DFT results

[HSE06 on r2SCAN geometries] interstitially incorporated Pt in amorphous InGaZnO4, charge +2, mean over cells (remark: not checked against measurements; a learned potential made the glass): migration barrier over 10 Å from the lowest-energy site = 3.32 eV
[rev-vdW-DF2] amorphous SiO2 with 4.1 OH per nm², band of the O-H stretch of hydrogen-bonded OH bonded to Si (the lower in wavenumber of 2 such; one mode per cell) at the reacting site before the step (O)2Hf(NEtMe)2* + H2O → (O)2Hf(NEtMe)(OH)* + HNEtMe (earlier: Hf(NEtMe)4 binds at O-H and loses NEtMe as HNEtMe, then the grafted group loses NEtMe as HNEtMe to another O-H), 1.5 nm² cell (remark: one small patch, and a learned potential made the glass): mean bond distance of the stretching bonds = 0.989 angstrom
[DFT-r2SCAN] amorphous In-Zn mixed oxide with a molar In-to-Zn ratio of 5:1, O atom (bonded to 4 In; 3.92 Å from the defect) at an O vacancy holding two H (charge 0; as two H on metals; the missing O was bonded to 3 In; nearest metals In at 1.8 Å, In at 2.3 Å, In at 2.4 Å, In at 3.1 Å and In at 3.3 Å) (remark: such values missed their lab check; a learned potential made the glass): ¹⁷O C_Q = 2.92 MHz, electric field gradient asymmetry parameter = 0.53
[DFT-r2SCAN] amorphous Ga2O3, O atom (bonded to 3 Ga; 3.12 Å from the defect) at interstitial H (charge -1; as a hydroxyl; nearest metals Ga at 2.5 Å, Ga at 2.5 Å, Ga at 2.7 Å, Ga at 2.9 Å and Ga at 3.1 Å) (remark: not checked against measurements; a learned potential made the glass; metals trap two of the electrons; without the cell's charged background, about 0.2 eV higher per unit of positive charge; with the core hole its sign may differ): O 1s binding energy shift without final-state effects, relative to the O average in the defect-free film = 0.36 eV, O 1s BE shift (initial state only, same atom, defective minus pristine) = -0.10 eV
[r2SCAN+rVV10] cubic rocksalt (B1) AlN with beryllium and hafnium substituting 8.33% and 8.33% of the cations, respectively, stress-free, one quasi-random Al40Be4Hf4N48 cell: mean Bader net atomic charge on aluminum = 2.54 e, mean Bader net atomic charge on hafnium = 2.40 e, mean Bader net atomic charge on beryllium = 1.74 e, mean Bader net atomic charge on nitrogen = -2.46 e
[r2SCAN with HSE06 band edges] rhombohedral LAO (R-3c), Sr_La center, with the pure elements as reservoirs (remark: not checked against measurements): formation energy ΔEf with the Fermi level at the center of the bandgap = 1.93 eV, preferred defect charge q with the electron chemical potential at mid-gap = -1 e
[DD-PBE0 on HSE06 geometries] wurtzite GaN (P63mc), Fe on Ga's site next to Sc on Ga's site, charge 0, spin 5/2, about C1 symmetry, nucleus: Ga with 4 N at 1.94 to 1.96 Å, 3.2 Å from the atom with the most spin (remark: the isotropic part lacks core polarization): Fermi contact term for ⁶⁹Ga = 7.56 MHz, anisotropic part (A∥ − a_iso)/2 of the ⁶⁹Ga hyperfine interaction = 1.20 MHz
[rev-vdW-DF2] Ta on Hf's site beside a vacancy of S in free-standing monolayer 1T-HfS2 (remark: depends on the cell's size; a carrier spreads over the cell; not checked against measurements): binding energy of the complex (neutral pair from neutral constituents, energy cost of separating the pair) = 0.15 eV
[r2SCAN+rVV10] SnO (P4/nmm), litharge structure, in tension along [001], other stresses relaxed: σ_true (tension, ε = 1%) = 0.34 GPa, σ_true (tension, ε = 2.5%) = 0.79 GPa, σ_true (tension, ε = 5%) = 1.32 GPa, σ_true (tension, ε = 5.6%) = 1.42 GPa, σ_true (tension, ε = 6.2%) = 1.51 GPa, σ_true (tension, ε = 7.5%) = 1.66 GPa
[r2SCAN-D4/SMD//B3LYP-D4] acid hydrolysis of the In–Sb bond in the InSb cluster model In(OH)2(H2O)-SbH2 by aqueous H3O⁺, 3 further explicit waters, etchant at 1 mol/L, hydrolysis (remark: this method missed its lab check; the change with temperature is unreliable; the metal has fewer neighbors than in many solids, so may react far more easily than its film; the metal may hold too few waters; ωB97M-V's barriers on metals are below measured ones): log10 k (Eyring, per bond, k in s⁻¹, 80 °C, 1 M etchant) = -5.8, log10 k (Eyring, per bond, k in s⁻¹, 160 °C, 1 M etchant) = -2.7
[r2SCAN+rVV10 on r2SCAN geometries] initially bare Ge(100), with buckled dimers (p(2×2)), then modified (added Cl: 1.6 per nm²), recoil ejection of Cl from the surface, kick along the outward normal to the Cl atom, which has 1 Cl-Ge bond to the surface and is outermost, 1.28 nm² cell at 0 K (remark: the same calculation in r2SCAN missed its lab check on differences between elements' cohesive energies): energy required to fully detach neutral Cl without re-optimisation of any atomic positions = 3.70 eV
[harmonic transition-state theory on optB88-vdW//rev-vdW-DF2] decomposition of surface-bound Pt(cyclo-CCHCHCHCH)(CH3)3 to adsorbed Pt(CH3)3 and adsorbed cyclo-CCHCHCHCH on platinum (111) (remark: the same calculation in rev-vdW-DF2 missed its lab check on barriers; an adsorbate's ring lies on the surface, and has nearly left its metal; a pose with a barely broken bond is lower; the saddle has no imaginary mode on a rigid slab): base-10 logarithm of the forward reaction rate constant in s⁻¹ at 200 °C = 11.0, base-10 logarithm of the forward reaction rate constant in s⁻¹ at 300 °C = 11.5, base-10 logarithm of the forward reaction rate constant in s⁻¹ at 400 °C = 11.7